With r2SCAN, we obtain for CuRhSnS₄ (Imma) (at 300 K) a lattice thermal conductivity along the a axis of 7.9 W/m-K, a LTC along the b-axis of 7.3 W/m-K and a lattice thermal conductivity along the c axis of 7.3 W/m-K.
With r²SCAN+U, we obtain for FeRuO₄ (P2₁/c) (at 300 K) a median mean free path Λ of thermal energy carriers of 58 nm, a median phonon group velocity (heat-carrying modes) of 4.0 km s⁻¹ and a median phonon scattering time for heat-carrying modes of 13 ps.
With r²SCAN+rVV10, we obtain for K₂CaThSe₄ (P2/m) (at 300 K) a frequency ω at which the normalized cumulative κL of 100 nm grains reaches 50% of 60 1/cm and a frequency ω at which the normalized cumulative κL of 100 nm grains reaches 90% of 122 1/cm.
Calculations on Cu₂BeSiTe₄ (I4̄2m) (at 600 K) with r²SCAN+rVV10 yield a lattice contribution to the thermal conductivity along a within one grain of size 100 nm of 3.9 W/m-K, a lattice thermal conductivity κL of an individual 100 nm crystallite along the b axis of 3.9 W/m-K and a lattice thermal conductivity along the c axis within a single 100 nm grain of 2.7 W/m-K.
With HSE06 with spin–orbit coupling, we obtain for electrons in NbP2 (C2/m) a S (300 K, doping 1e+18 cm⁻³) of 24 μV K⁻¹, a S (300 K, doping 1e+19 cm⁻³) of 20 μV K⁻¹, a S (300 K, doping 1e+20 cm⁻³) of -31 μV K⁻¹ and a S (300 K, doping 1e+21 cm⁻³) of -22 μV K⁻¹.
With HSE06, we obtain for Sr 3d5/2 in strontium tin oxide (Imma) a core-level-to-VBM binding energy difference of 129.45 eV.
With r2SCAN, we obtain for Ba₃SnO₄ (Pmn2₁) (remark: has imaginary modes) an optical permittivity ε_opt of 4.57, an index of refraction (n) of 2.14, a refractive index anisotropy (Δn) of 0.136, a normal-incidence reflectivity from ε∞ of 0.132, an electronic polarizability volume of 21.0 Å³ per formula unit and a largest ωLO among the polar modes of 558 1/cm.
With r2SCAN, we obtain for Bi2ZnSnO6 (P21/c) a highest phonon frequency ω_max of 606 1/cm, a frequency of the highest longitudinal optical (LO) mode at the Γ point of 606 1/cm, an arithmetic mean of the phonon frequencies of 274 1/cm, a Debye temperature ΘD based on the mean phonon frequency ⟨ω⟩ of 526 K, a maximum phonon gap of 0 1/cm and a zero-point energy (ZPE) of 51.0 meV per atom.